Computed values

HSE06+D3(BJ) run on ordered Al0.75In0.25Se2 (Cm, no. 8) (remark: doubtful: it includes the strain energy of another functional's geometry) finished: energy of mixing from InSe2 and AlSe2 in the C2/m structure = 19.07 meV/atom
PET-OMat-S+D3(BJ) (machine-learned potential) run on ordered Al0.25In0.75Se2 (Cm, no. 8) (remark: doubtful: the cell and its end members may not have kept one structure) finished: energy of mixing from InSe2 and AlSe2 in the C2/m structure = 16.80 meV/atom
PET-OMat-S+D3(BJ) (machine-learned potential) run on AlInSe4 (C2/m) (remark: doubtful: the cell and its end members may not have kept one structure) finished: energy of mixing from InSe2 and AlSe2 in the C2/m structure = 22.23 meV/atom